Compound, Symmetry, Method, Result
orthorhombic Ni5V3Ti4, #38, r2SCAN, E_form -0.28 eV/atom
tetragonal Zn2CuPt, #139, r2SCAN, bulk elastic modulus 164 GPa
rhombohedral Al7Au3Ho, #167, r2SCAN, mean interband ε″ (800–2500 nm) 25
monoclinic CuPd6Ba2Ge, #12, r2SCAN, interband imaginary permittivity ε″ at 0.5 eV 26; interband imaginary permittivity ε″ at 0.75 eV 19; interband imaginary permittivity ε″ at 1 eV 17; interband imaginary permittivity ε″ at 1.25 eV 16; interband imaginary permittivity ε″ at 1.5 eV 21; interband imaginary permittivity ε″ at 2 eV 19
monoclinic AgTlKCl3, #11, r2SCAN+rVV10, normalized first moment of the occupied Ag 4d projected density of states about the VBM -2.12 eV; number of electrons in occupied 3p states per Cl atom 5.6; normalized first moment of the occupied Cl 3p projected density of states about the VBM -1.81 eV
Ti5WSn2, I4/mmm, r2SCAN, E_form -0.25 eV/atom
tetragonal Al2MgLa2, #127, r2SCAN, E_form -0.32 eV/atom
monoclinic ScCuS2, #12, r2SCAN, energy spacing of the two uppermost valence bands 0.18 eV
tetragonal MnTi2B2, #127, r2SCAN, interband imaginary permittivity ε″ at 0.5 eV 45; interband imaginary permittivity ε″ at 0.75 eV 34; interband imaginary permittivity ε″ at 1 eV 28; interband imaginary permittivity ε″ at 1.25 eV 22; interband imaginary permittivity ε″ at 1.5 eV 24; interband imaginary permittivity ε″ at 2 eV 26
monoclinic NpK3Sb2Te6, #12, r2SCAN+rVV10 shifted to the HSE06 gap, refractive index along c* at a wavelength of 589 nm 3.25; n(589 nm) at 8° from the b axis 4.18; 589 nm refractive index along an indicatrix axis inclined at 8° to a 4.22
monoclinic TiCu3O4, #10, r2SCAN+U, "b-axis hole mass m_h,b 3.5 m0; hole effective mass at 32° from the normal to the bc plane 4.1 m0; hole effective mass at 32° from the c axis 7.2 m0"
monoclinic Bi3Ca6As, #14, r2SCAN+rVV10, average Ca Bader charge 1.40 e; average Bi Bader charge -2.08 e; average As Bader charge -2.16 e
rhombohedral Zn15Cu2Ca2, #166, r2SCAN, reflectivity at 450 nm 67 %; reflectivity at 550 nm 64 %; reflectivity at 633 nm 68 %; reflectivity at 650 nm 69 %
tetragonal Ti2LaSrO6, #121, r2SCAN+U, net magnetization 0.096 T; electron spin polarisation at ε_F 100 %
orthorhombic Al4Ag4Mg3, #71, r2SCAN, bare conduction-electron plasma energy E_p 5.73 eV; smallest eigenvalue of the unscreened plasma frequency tensor 5.25 eV; lowest plasmon energy 11.39 eV; −Re(ε)/Im(ε) at a wavelength of 633 nm 0.99; percentage of solar radiation absorbed by an opaque slab 25 %; visible light transmission (VLT) through a 10 nm film 21 %
trigonal IrGaYO6, #163, r2SCAN, E_form -1.98 eV/atom
orthorhombic Ga6Au2Pt, #71, r2SCAN, DOS(E_F) (with SOC) 0.38 per eV per atom
FePt3, Cmmm, r2SCAN, bulk elastic modulus 244 GPa
orthorhombic GaCu2Pt3, #65, r2SCAN, volume-specific absorption cross-section σ_abs/V of a small sphere in H₂O (400–700 nm) 17 μm²/μm³; volume-specific absorption cross-section σ_abs/V of a small sphere in H₂O (700–1350 nm) 5.4 μm²/μm³
orthorhombic LiNa2I3, #71, r2SCAN+rVV10, E_form -1.43 eV/atom
cubic MoP2O7, #205, r2SCAN+U, magnetization M 0.20 μB per atom
orthorhombic Ga4AuPtY2, #38, r2SCAN, elastic constant C44 53.7 GPa; elastic constant C55 66.5 GPa; elastic constant C66 86.4 GPa
tetragonal Ni2ZnO4, #141, r2SCAN+U, Curie temperature 40 K; magnetic transition temperature from mean-field theory (MFT) 49 K; asymptotic Curie temperature 49 K; spin wave (SW) bandwidth W_SW 43 meV; D_sw 68 meV Å²; exchange stiffness A 0.79 pJ/m
trigonal VNbPaO6, #163, r2SCAN+U, V-site μ_spin magnitude (incl. SOC) 2.02 μ_B